rev-vdW-DF2 gives CH2NH* -> CH2N* + H* on γ-TiAl(110) with Al termination a N-H distance in the transition state (breaking bond) of 1.39 Å, a magnitude of the transition state's imaginary frequency (rigid slab) of 1219 cm-1, a net Bader charge on the adsorbate in the transition state of -1.99 e and a zero-point correction to the forward barrier of -0.18 eV.

r2SCAN+rVV10 predicts that perovskite SrTiO3 with 1 Zn substituting for Ti and 1 O vacancy per 4 formula units (minimum-energy configuration among those sampled, fully optimized, Cm symmetry, a ≤ b ≤ c in pseudocubic notation) (remark: not checked against measurements; its symmetry isn't settled; omits the quantum motion that keeps real SrTiO3 non-polar; includes local shifts around the defects) has a mean polar displacement of Ti along a of 0.014 Å, a mean polar displacement of Ti along b of 0.000 Å and a mean polar displacement of Ti along c of 0.130 Å.

PBEsol ΔSCF on r2SCAN+rVV10 geometries gives a C atom (bonded to H and 2 C; one of 5 alike) of intact adsorbed SiPh(OMe)3 on surface-hydroxylated m-HfO2(-111) (2.3 OH_t and 2.3 OH_br per nm²) (at a coverage of 0.76/nm²) (remark: not checked against measurements) a core-level C 1s binding-energy shift (relative to C bonded to H and 2 C in gaseous SiPh(OMe)3, 1.39 and 1.39 Å from its heavy neighbours) of -0.82 eV.

r2SCAN+rVV10 predicts that Si(OEt)4 adsorbed on bare RuAl(110) (non-dissociative adsorption, θ = 1.00 nm⁻²) (remark: this method missed its lab check; at best metastable, as a reacted form is lower in r2SCAN+rVV10) has an adsorption energy (negative if bound) of -2.06 eV.

hybrid DFT (HSE06) gives an O interstitial neighboring substitutional Ge on the Si site in α-quartz silicon(IV) oxide (P3_221, no. 154) (charge -1, spin 1/2, about C1 symmetry, nucleus: O with 1 Si at 1.70 Å and 1 Ge at 1.91 Å, part of the defect and with the most spin) a principal ¹⁷O hyperfine value (smallest in size) of 81.4 MHz, a principal ¹⁷O hyperfine value (middle in size) of 82.6 MHz, a principal ¹⁷O hyperfine value (largest in size) of -194 MHz and a core-polarization part of the isotropic ¹⁷O hyperfine coupling of 79.2 MHz.

PBE0-D3(BJ)//ωB97X-D3(BJ) gives the reaction SnCl3(OH)(g) → SnCl2(OH)(g) + Cl(g) (remark: not checked against measurements) a bond dissociation energy at 0 K of 3.53 eV.

DFT (r2SCAN) gives an In atom (bonded to 6 O; to 5 O without the defect; 3.92 Å from the defect) at an O vacancy (charge +2; the missing O was bonded to 1 In and 3 Zn; nearest metals Zn at 2.0 Å, In at 2.2 Å, Zn at 2.4 Å, Zn at 2.7 Å and Zn at 3.3 Å) in InGaZnO4 in the amorphous state (remark: such values missed their lab check, which had only other elements; a learned potential made the glass; includes a lasting rearrangement of the glass) a quadrupole coupling C_Q of ¹¹⁵In of 219 MHz and a field-gradient asymmetry η of 0.24.

ωB97M-V//ωB97X-D3(BJ) predicts that the gas-phase dissociation InCpCl2⁻ (rearranged) → InCpCl⁻ (rearranged) + Cl (remark: not checked against measurements) has a dissociation energy at 0 K of 2.59 eV.

HSE06 on r2SCAN geometries gives an O atom (bonded to 1 Ga and 2 Zn; 2.69 Å from the defect) at an O vacancy holding one H (charge -1; as H on metal; the missing O was bonded to 3 Ga; nearest metals Ga at 1.5 Å, Ga at 1.7 Å, Ga at 2.1 Å, Ga at 3.2 Å and Ga at 3.4 Å) in a-GaZnO (Ga:Zn = 5:1) (remark: such values missed their lab check; a learned potential made the glass; metals trap two of the electrons, and in HSE06 such forms are almost never as stable as charge +1) a quadrupole coupling C_Q of ¹⁷O of 4.88 MHz.

ωB97M(2)//PBE0-D3(BJ) predicts that the gas-phase reaction CoCl2(NHMe2) → CoCl2 + HNMe2 (remark: this method missed its lab check) has a bond dissociation enthalpy at 298 K of 125.6 kJ/mol.

CCSD(T)//ωB97X-D3(BJ) gives the gas-phase EI fragmentation pathway ReO3 + e⁻ → ReO2 + O⁺ + 2e⁻ (remark: not checked against measurements; a large triples correction) a thermochemical threshold energy at 0 K of 20.02 eV.

HISS gives a H interstitial neighboring a vacancy on the O sublattice in bixbyite indium sesquioxide (μ_tot(q = +3) = 0 μB, μ_tot(q = +2) = 1 μB) (remark: one charge is never the lowest (negative U); the pair isn't bound at some charges; such values missed their lab check) a relaxation energy (charge +3, from the geometry of charge +2) of 0.79 eV, a Huang Rhys factor (charge +3, from the geometry of charge +2) of 25, an effective phonon energy (charge +3, along the +3/+2 configuration coordinate) of 25 meV and an effective phonon energy (charge +2, along the +3/+2 configuration coordinate) of 21 meV.

PBEsol + transition-state theory with r2SCAN vibrations gives the Pd vacancy on Pd/Si-terminated Fe2P-type Pd2Si(11-21) (top atoms shifted to the lowest form found in the cut's own cell) (remark: the same calculation in r2SCAN missed its lab check on pure metals' adatoms; the vibrations may not be converged with the k-points; the crystal distorts easily, so it may depend on the cell; may be far off, as the crystal is nearly unstable; the path runs obliquely to this direction) a log10 of the defect's own diffusion coefficient in cm²/s at 300 °C (along [11-2]) of -12.9, a log10 of the surface mass-transport diffusivity δD in cm³/s at 100 °C (along [11-2], stoichiometric crystal) of -35.8, a log10 of the surface mass-transport diffusivity δD in cm³/s at 300 °C (along [11-2], stoichiometric crystal) of -26.6 and a log10 of the surface mass-transport diffusivity δD in cm³/s at 400 °C (along [11-2], stoichiometric crystal) of -24.1.

DFT (r2SCAN) gives 3C-SiC (space group F-43m) with 0.926% of the Si atoms replaced by Ge (4.5×10²⁰ cm⁻³) (periodically repeated neutral dopants, lattice constants fixed at the undoped r2SCAN values) (remark: not checked against measurements) a mean linear lattice strain if the cell were freed of 0.046 %, a linear lattice strain per dopant density of 1.02 Å³ and a calculated change in the band gap from the dopants' lattice strain alone of 0.001 eV.

(RPA+rSE)@PBEsol//r2SCAN+rVV10 gives the reaction Cl(surface) + HF(g) → F(surface) + HCl(g) on F-exchanged Si(100)-(2×1):Cl (one Cl per dimer atom) with 1.7 Cl per nm² converted to F (1.18 nm² slab cell) (remark: r2SCAN+rVV10 missed its lab check on metals) a mean reaction energy (from zero up to this coverage) of -0.24 eV.

r2SCAN-D4//ωB97X-D3(BJ) gives the gas-phase dissociative ionization e⁻ + PtMe → Pt + CH3⁺ + 2 e⁻ (remark: not checked against measurements; a ground state's spin is unsure) a thermochemical threshold energy at 0 K of 13.12 eV.

transition-state theory on PBEsol with r2SCAN+rVV10's prefactor predicts that a single Ir adatom at a B step (with a triangular microfacet) of Cu(111) (remark: the same calculation in r2SCAN+rVV10 missed its lab check on barriers; the adatom is metastable, as it's lower once it enters or rearranges the surface; only a scale, as the barrier is under 3 kT) has a rate per path of hopping on the terrace (250 °C) of 1.2e+11 s⁻¹ and a rate per path of hopping on the terrace (400 °C) of 2.3e+11 s⁻¹.

a collision-limit estimate on ωB97M(2)//PBE0-D3(BJ) gives the gas-phase reaction GeF2 → GeF + F (remark: not checked against measurements) a log10 of an upper bound on the high-pressure rate constant in s⁻¹ (200 °C) of -44.5, a log10 of an upper bound on the high-pressure rate constant in s⁻¹ (300 °C) of -33.9 and a log10 of an upper bound on the high-pressure rate constant in s⁻¹ (400 °C) of -26.4.

r2SCAN+rVV10 gives Ca-Hf co-doped wurtzite Al0.75Sc0.25N with 2.08% Ca and 2.08% Hf on the cation sites (zero stress, one Al34Sc12HfCaN48 special quasirandom structure (SQS), single-domain) (remark: not checked against measurements) a piezoelectric constant e33 of 2.23 C/m², a piezoelectric constant e31 of -0.70 C/m², a piezoelectric constant e15 of -0.30 C/m² and a piezoelectric constant e31,f of a clamped film of -1.89 C/m².

HSE06 (relaxed in HSE06) predicts that one added water molecule (whole or as two hydroxyls) in amorphous In-Ga-Zn oxide (In:Ga:Zn = 3:1:1) (at a site beside a void where it rests at charge 0 as two hydroxyls, with O bonded to In at 2.15 Å, In at 2.18 Å, Zn at 2.24 Å, and O bonded to In at 2.12 Å, In at 2.29 Å) (remark: a learned potential made the glass; not checked against measurements, and a related check on crystals missed; one site in one model) has an energy as two hydroxyls less that as the whole molecule of -0.49 eV.

ωB97M-V//ωB97X-D3(BJ) gives the gas-phase dissociation InF(NH2)⁻ → InF⁻ + NH2 (remark: not checked against measurements) a dissociation energy at 0 K of 3.03 eV.

ωB97M-V/SMD//B3LYP-D4 predicts that the first transition state in the aqueous cleavage of the Si-O bond of Si(OH)2F-OSi(OH)3 (a cluster model of SiO2) by NH3 (3 further explicit waters, etchant at 1 mol/L, associative path; at this point: Si-N forms) has a Si-O Wiberg bond order (bond to the leaving group) of 0.71, an intrinsic atomic orbital charge on the central Si of 1.97 e, an intrinsic atomic orbital charge on the leaving O of -1.02 e and a Si-N Wiberg bond order (forming bond) of 0.12.

DFT (r2SCAN) gives an O atom (bonded to 3 Zn; to 4 Zn without the defect; 1.72 Å from the defect) at interstitial H (charge +1; as a hydroxyl; nearest metals Zn at 2.5 Å, Zn at 2.5 Å, Zn at 2.5 Å, Zn at 2.6 Å and Zn at 2.7 Å) in a-InZnO (In:Zn = 1:3) (remark: such values missed their lab check; a learned potential made the glass) a quadrupole coupling C_Q of ¹⁷O of 3.28 MHz and a field-gradient asymmetry η of 0.63.

ωB97M-V//ωB97X-D3(BJ) gives gaseous Co(tmeda)⁺ (cation of: (tetramethylethylenediamine)cobalt) a ground-state spin multiplicity of 3.

scalar-relativistic ωB97M-V gives a single gas-phase pair of neutral C and Lu atoms (lowest potential curve found, separated-atom asymptote set to zero) (remark: not checked against measurements) an interaction energy (1.1 Å apart) of 22.50 eV, an interaction energy (1.2 Å apart) of 12.66 eV, an interaction energy (1.3 Å apart) of 6.610 eV, an interaction energy (1.4 Å apart) of 2.905 eV, an interaction energy (1.5 Å apart) of 0.544 eV and an interaction energy (1.6 Å apart) of -0.951 eV.

r2SCAN+rVV10 gives the reaction GeH2(g) → GeH2* (addition to dangling bonds; the Ge atom bridges the two sites) at neighbouring atoms of two dimers in one row (bare Ge and bare Ge) on unpassivated, adsorbate-free Ge(001) surface, 2×1 (in-plane supercell area 2.56 nm²) (remark: not checked against measurements) a reaction energy (from the separated reactants to the product) of -2.55 eV.

DFT (r2SCAN) predicts that an O atom (neighbours In at 2.02 Å (which has 6 O), In at 2.15 Å (7 O), In at 2.16 Å (5 O), In at 2.30 Å (4 O); 3.28 Å from the defect) at an O vacancy holding one H (charge -1; as H on metal; the missing O was bonded to 3 In and 1 Ga; nearest metals In at 2.0 Å, Ga at 2.1 Å, In at 2.2 Å, In at 2.4 Å and Ga at 3.2 Å) in a-InGaO (In:Ga = 1:1) (remark: not checked against measurements; a learned potential made the glass; it may ionize in a larger cell; metals trap two of the electrons, and in HSE06 such forms are almost never as stable as charge +1; without the cell's charged background, about 0.2 eV higher per unit of positive charge; with the core hole its sign may differ) has an initial-state O 1s binding-energy shift (relative to its element's mean in the defect-free film) of -0.28 eV and an initial-state O 1s binding-energy shift (relative to the same atom without the defect) of -0.45 eV.

PBE0-D3(BJ)//ωB97X-D3(BJ) gives the gas-phase dissociative electron attachment e⁻ + BeF2 → BeF + F⁻ (remark: not checked against measurements) a thermochemical threshold energy at 0 K of 3.69 eV.

PBE0-D3(BJ) gives the gas-phase reaction Sn(OMe)4 + H2S → Sn(OMe)3(SH) + MeOH a magnitude of the transition state's imaginary frequency of 658 cm-1, a S-H distance in the transition state (breaking bond) of 1.517 Å, a Sn-O distance in the transition state (breaking bond) of 2.042 Å, a O-H distance in the transition state (forming bond) of 1.359 Å and a Sn-S distance in the transition state (forming bond) of 2.708 Å.

a collision-limit estimate on ωB97M-V//PBE0-D3(BJ) predicts that the gas-phase reaction SnMe → Sn + Me (remark: not checked against measurements; spin-orbit coupling is treated only roughly) has a log10 of an upper bound on the high-pressure rate constant in s⁻¹ (200 °C) of -7.9, a log10 of an upper bound on the high-pressure rate constant in s⁻¹ (300 °C) of -3.9 and a log10 of an upper bound on the high-pressure rate constant in s⁻¹ (400 °C) of -1.1.

rev-vdW-DF2 gives decomposition of adsorbed CHCCC to adsorbed CHC and adsorbed C2 on the Ru(0001) surface a C-C distance in the transition state (breaking bond) of 1.91 Å, a magnitude of the transition state's imaginary frequency (rigid slab) of 330 cm-1, a net Bader charge on the adsorbate in the transition state of -1.45 e and a zero-point correction to the forward barrier of -0.07 eV.

DFT (r2SCAN) predicts that brittle cleavage parallel to the (100) crystallographic plane of lead monotelluride (PbTe) (Fm-3m, no. 225) (cleaved between atomic layers 3.27 Å apart, each surface terminated by both Pb and Te) has a traction (at a rigid opening of 0.15 Å) of 2.50 GPa, a traction (at a rigid opening of 0.3 Å) of 3.61 GPa, a traction (at a rigid opening of 0.45 Å) of 3.93 GPa, a traction (at a rigid opening of 0.6 Å) of 3.84 GPa, a traction (at a rigid opening of 0.8 Å) of 3.40 GPa and a traction (at a rigid opening of 1.05 Å) of 2.71 GPa.